Computed values

1. Li4CuZnSi2 (space group P-4m2): r2SCAN meta-GGA calculated band gap 0.00 eV
2. Mg11NiO12 (space group P4/mmm), temperature: 300, grain: 20: Boltzmann equation in r2SCAN+U mean width of the phonons, as a share of their frequency, at 300 K by the Boltzmann equation in r2SCAN+U 0.76 %
3. GeMgO6Te (space group P312): r2SCAN meta-GGA bulk modulus 216 GPa
4. thallium bismuth ditelluride (TlBiTe2) (space group R-3m): r2SCAN+rVV10 shear modulus 20.5 GPa, Young's modulus 51.4 GPa